Calculated properties

Task: estimate the r2SCAN+rVV10 result for Cd3MnTe4(010) surface (space group Pmm2).
Answer: surface energy σ 0.38 J/m²

Task: estimate the r2SCAN+rVV10 result for Sc4AsTe3 (space group P63/mmc).
Answer: shear modulus G 46 GPa and Young's modulus (Y) 114 GPa

Task: estimate the DFT (r2SCAN) result for Cu2HgSiTe3S(110) surface (space group Cm).
Answer: surface energy σ 0.34 J/m²

Q: What does r2SCAN's bands fitted to HSE06's (with spin-orbit coupling) give for CaMg5Sb4 (space group P-3m1) (temperature: 900, bands: hse06, doping: 19)?
A: The HSE06+SOC band gap of the bands used (negative for band overlap) is 0.67 eV.

Q: What does an optimally tuned hybrid (PBE-based, with a spin-orbit correction) give for Cu6As4S9 (space group P1)?
A: The calculated optimally tuned hybrid-functional separation between the lowest direct gap and the fundamental gap is 0.04 eV.

Task: estimate the Boltzmann equation in PET-MAD, on a structure that the potential relaxed and DFT didn't result for AgCdGaTe3 (space group C222) (temperature: 300).
Answer: MLIP-BTE ⟨κ_lat⟩ at room temperature 2.24 W/m·K, κ_L along the highest-κ_L direction (BTE, MLIP, 300 K) 2.31 W/m·K, lattice contribution to the thermal conductivity at room temperature, minimized over direction (Boltzmann equation, ML interatomic potential) 2.16 W/m·K, anisotropy factor κ_lat(max)/κ_lat(min) at room temperature from the BTE with MLIP force constants 1.07, MLIP-BTE average κ_lat at room temperature with no isotope scattering 2.25 W/m·K and mean relative phonon linewidth at room temperature (BTE, machine-learning potential) 2.62 %

Q: What does r2SCAN+rVV10 give for In2TeSe4 (space group I4/m)?
A: The cell volume per atom is 28.6 Å^3/atom.

Task: estimate the DFT (r2SCAN) result for FeCo2 (space group I4/mmm).
Answer: ω_p,mid/ω_p,max (principal values) 1, flat-surface solar absorptance 35 %, luminous transmittance in daylight (10 nm film) 30 %, Q_LSP (−ε′/ε″) at 633 nm 0.28, 633 nm reflectivity 55 % and reflectance difference between polarizations at 633 nm 1 points